Computed values

* GaAlN2 (P3m1), +2% uniaxial strain along [0001]: DFT-PBEsol a-axis lattice constant 3.135 Å, c-axis length 15.58 Å, volumetric mass density 4.684 g/cm³, average nearest-neighbour interatomic distance 1.920 Å, shortest N–X distance (X in the first shell) 1.909 Å, first-shell N bond distance (max.) 1.982 Å
* As2Ga3P (Cm, no. 8), -2% [010] uniaxial strain: DFT-PBE a-axis lattice constant 6.973 Å, lattice parameter b 11.77 Å, c-axis length 6.975 Å, volumetric mass density 4.810 g/cm³, average nearest-neighbour interatomic distance 2.418 Å, shortest As–X distance (X in the first shell) 2.446 Å
* MoN2Nb (P63/mmc, no. 194), +1.6% [0001] uniaxial strain: DFT-PBE a-axis lattice constant 2.879 Å, c-axis length 11.76 Å, volumetric mass density 8.528 g/cm³, average nearest-neighbour interatomic distance 2.190 Å, shortest Mo–X distance (X in the first shell) 2.159 Å, first-shell Mo bond distance (max.) 2.159 Å
* Li2MgO4Zr (I-4m2, no. 119), -0.8% [001] uniaxial strain: DFT (r2SCAN) a-axis lattice constant 4.214 Å, c-axis length 8.883 Å, volumetric mass density 4.071 g/cm³, average nearest-neighbour interatomic distance 2.093 Å, shortest Li–X distance (X in the first shell) 2.110 Å, first-shell Li bond distance (max.) 2.336 Å